rhombohedral ordered Hg<sub>0.75</sub>Zn<sub>0.25</sub>S<sub>0.75</sub>Te<sub>0.25</sub> in R3m was studied in PET-OMAD-S (machine-learned potential), where its V/N equals 25.7 A^3/atom.